According to PBEsol, Au2HgSiS3Se [Cm, #8] (remark: without LO-TO splitting) has a maximum zone-center phonon frequency (no LO-TO splitting) of 494 cm⁻¹.
At the DD-r²SCANH level, InAt [Fm-3m, #225] shows a theoretical VBM–CBM gap of 1.41 eV.
At the r²SCAN+rVV10 level, Hf3Ti2Se9Te [P3m1, #156] (4.5 GPa) shows a volume per atom of 22.3 A^3/atom.
According to HSE06, Fe2Ir4GaAl [P4/mmm] has a volume per atom of 13.7 A^3/atom.